First-principles data

At the HSE06 on r2SCAN geometries level, a Ga atom (bonded to 4 O; 3.80 Å from the defect) at an O vacancy holding two H (charge 0; as two H on metals; the missing O was bonded to 3 In and 1 Zn; nearest metals In at 1.8 Å, Zn at 2.0 Å, In at 2.2 Å, In at 2.6 Å and Ga at 3.5 Å) in amorphous InGaZnO$_{4}$ (remark: such values missed their lab check; a learned potential made the glass; includes a lasting rearrangement of the glass) shows a ⁷¹Ga NMR quadrupolar coupling parameter C_Q of 11.9 MHz.

According to r2SCAN, a Ga atom (bonded to 5 O; 3.54 Å from the defect) at interstitial H (charge +1; as a hydroxyl; nearest metals Ga at 2.5 Å, Ga at 2.6 Å, Ga at 2.9 Å, Ga at 3.0 Å and Ga at 3.3 Å) in amorphous Ga$_{2}$O$_{3}$ (remark: such values missed their lab check; a learned potential made the glass; the sign means little, as η is near 1) has a ⁷¹Ga NMR quadrupolar coupling parameter C_Q of -17.7 MHz and a quadrupole asymmetry parameter η of 0.96.

At the r2SCAN level, a Ga atom (bonded to 5 O; 3.48 Å from the defect) at interstitial H (charge -1; as a hydroxyl; nearest metals Ga at 2.4 Å, Zn at 2.6 Å, Zn at 2.6 Å, In at 2.8 Å and Ga at 2.9 Å) in amorphous InGaZnO_x (In/Ga/Zn molar ratio 2/2/1) (remark: such values missed their lab check; a learned potential made the glass; it may ionize in a larger cell; metals trap two of the electrons, and in HSE06 such forms are almost never as stable as charge +1) shows a ⁷¹Ga NMR quadrupolar coupling parameter C_Q of -25.7 MHz and a quadrupole asymmetry parameter η of 0.89.

According to LAK on r2SCAN geometries, a Ga atom (bonded to 5 O; 2.89 Å from the defect) at interstitial H (charge +1; as a hydroxyl; nearest metals Ga at 2.5 Å, Ga at 2.5 Å, In at 2.6 Å, Ga at 2.9 Å and Ga at 3.3 Å) in amorphous InGaZnO_x (In/Ga/Zn molar ratio 1/2/1) (remark: such values missed their lab check; a learned potential made the glass) has a ⁷¹Ga NMR quadrupolar coupling parameter C_Q of -33.1 MHz.

According to r2SCAN, a Ga atom (bonded to 4 O; 3.97 Å from the defect) at an O vacancy holding one H (charge +1; as H on metal; the missing O was bonded to 2 In and 1 Ga; nearest metals In at 2.1 Å, In at 2.1 Å, Ga at 2.8 Å, Zn at 3.7 Å and Ga at 3.9 Å) in amorphous In-Ga-Zn oxide (In:Ga:Zn = 2:1:1) (remark: such values missed their lab check; a learned potential made the glass; includes a lasting rearrangement of the glass) has a ⁷¹Ga NMR quadrupolar coupling parameter C_Q of 26.0 MHz and a quadrupole asymmetry parameter η of 0.36.

According to r2SCAN, a Ga atom (bonded to 4 O; 3.61 Å from the defect) at an O vacancy holding one H (charge +1; as H on metal; the missing O was bonded to 1 In, 1 Ga and 2 Zn; nearest metals Ga at 1.8 Å, Zn at 1.9 Å, In at 2.4 Å, Zn at 2.6 Å and Ga at 3.6 Å) in amorphous InGaZnO_x (In/Ga/Zn molar ratio 1/3/2) (remark: such values missed their lab check; a learned potential made the glass) has a ⁷¹Ga NMR quadrupolar coupling parameter C_Q of 27.9 MHz and a quadrupole asymmetry parameter η of 0.52.

At the HSE06 on r2SCAN geometries level, a Ga atom (with a share of the trapped electrons; neighbours O at 1.90, 1.92 and 1.94 Å; nearest metal Ga at 2.55 Å; 2.93 Å from the defect) at interstitial H (charge -1; as a hydroxyl; nearest metals Zn at 2.5 Å, Zn at 2.7 Å, Zn at 2.8 Å, Ga at 2.9 Å and Ga at 3.0 Å) in amorphous oxide of Ga and Zn in the atomic ratio 1:2 (remark: such values missed their lab check; a learned potential made the glass; it may ionize in a larger cell; metals trap two of the electrons, and in HSE06 such forms are almost never as stable as charge +1) shows a ⁷¹Ga NMR quadrupolar coupling parameter C_Q of -18.6 MHz and a quadrupole asymmetry parameter η of 0.46.

According to HSE06 on r2SCAN geometries, a Ga atom (bonded to 4 O; 2.75 Å from the defect) at interstitial H (charge -1; as a hydroxyl; nearest metals Ga at 2.4 Å, In at 2.4 Å, Ga at 2.6 Å, Ga at 2.7 Å and Ga at 3.3 Å) in amorphous InGaZnO_x (In/Ga/Zn molar ratio 1/4/1) (remark: such values missed their lab check; a learned potential made the glass; metals trap two of the electrons, and in HSE06 such forms are almost never as stable as charge +1; includes a lasting rearrangement of the glass) has a ⁷¹Ga NMR quadrupolar coupling parameter C_Q of -17.1 MHz.